formula  symmetry  case  method  remark  result
bimolecular gas-phase exchange Ta(CH$_3$)$_3$Cl$_2$ + GeH$_4$ → TaH(CH$_3$)$_3$Cl + GeH$_3$Cl  -  -  ωB97X-D3(BJ)  -  length of the first reactant's tantalum–chlorine bond undergoing reaction 2.33 Å; Mayer bond order of the reacting Ta-Cl bond in the first reactant 1.11; Hirshfeld stockholder charge of the first reactant's tantalum atom 0.68 e; second reactant's reacting Ge–H bond length 1.53 Å; MBO of the reacting Ge–H bond in reactant 2 0.96; Hirshfeld charge on Ge in the second reactant 0.24 e
reaction Al(C2H5)2(Cp)* → Al(C2H5)(Cp)* + C2H5* on Al-terminated Ni2Al3(10-11)  -  -  harmonic transition-state theory on r2SCAN+rVV10//rev-vdW-DF2  the same calculation in rev-vdW-DF2 missed its lab check on barriers; no saddle was found on the path  log10 of the fraction of gas-phase collisions with the surface that lead to reaction at 300 °C 0.0
GaAs  -  Ga-site vacancy adjacent to antisite As on the Ga sublattice (V$_{Ga}$–As$_{Ga}$), charge 0, spin 1/2, about C1 symmetry, nucleus: As with 4 As at 2.48 Å, part of the defect, 4.67 Å from the atom with the most spin  hybrid DFT (HSE06)  probably depends on the cell's size  ⁷⁵As nuclear quadrupole coupling constant -52.5 MHz; asymmetry parameter of the electric-field-gradient (EFG) tensor 0.18; spin-up minus spin-down electron count in the atom's Voronoi cell -0.001 electrons
an extra Ir atom in amorphous SiOCN with 11% H  -  charge -1, Fermi level at mid-gap, mean over cells' lowest sites  DD-PBE0 on r2SCAN geometries  not checked against measurements; the glass is a bond-switching model  solution energy relative to a free Ir atom -3.05 eV
Cl_O in amorphous In-Ga-Zn-O (In:Ga:Zn = 1:1:4)  -  O site, d(Zn–O) = 1.91, 1.92 Å and d(In–O) = 2.08 Å in the defect-free cell  DD-PBE0  a learned potential made the glass; not checked against measurements; one site in one model; one of its charges may have a lower form; includes a lasting rearrangement of the glass  trap depth E$_c$ − E$_t$ (-/+) -0.44 eV
amorphous In2O3  -  O atom (bonded to 4 In at 2.11 to 2.64 Å), defect-free, quenched sample 5  HSE06 on r2SCAN geometries  such values missed their lab check; a learned potential made the glass  C_Q (e²qQ/h) of ¹⁷O 2.17 MHz
sapphire (Al$_2$O$_3$)  -  Co replacing Al (Co$_{Al}$), charge +1, spin 1/2, about C3 symmetry, nucleus: O with 4 Al at 1.84 to 1.98 Å, 3.52 Å from the atom with the most spin, mean of 3 alike  r2SCAN on HSE06 geometries  in a test radical the isotropic part was over 25% off the all-electron value  isotropic ¹⁷O HFCC -0.96 MHz; axial component of the ¹⁷O hyperfine tensor, (A∥ − A$_{iso}$)/2 -0.80 MHz
monoclinic ZrO$_2$  P2$_1$/c  C interstitial (C$_{i}$), net spin moment: 1 μB for charge +3, 0 μB for charge +2, metastable defect configuration for charge +2  hybrid DFT (HSE06)  one charge is never the lowest (negative U); such values missed their lab check  Franck–Condon energy E$_{FC}$ in final charge state +3, from the ground-state geometry of initial charge state +2 1.81 eV; electron–phonon coupling strength (Huang–Rhys factor) in charge state +3, from the geometry of charge state +2 39; effective vibrational energy ħΩ of the charge +3 state along the +3/+2 configuration coordinate 43 meV; Franck–Condon energy E$_{FC}$ in final charge state +2, from the ground-state geometry of initial charge state +3 1.72 eV; electron–phonon coupling strength (Huang–Rhys factor) in charge state +2, from the geometry of charge state +3 33; effective vibrational energy ħΩ of the charge +2 state along the +3/+2 configuration coordinate 48 meV